Simulation summary

Pb5S2SeTe2 [No. 107], at 2 GPa
functional: evGW0@PBEsol
calculated Eg: 0.5 eV

V2CSn [No. 40]
functional: mTASK
DOS within ~0.2 eV of EF: 0.579 states/eV per atom

RbKLi2Cd2Te4 [No. 21]
functional: DFT-PBEsol
mean atomic volume: 31 Å³ per atom

V3WTi2C6 [P-3m1], on the lattice of Ta3WTi2C6
functional: WC
calculated Eg: 0.0 eV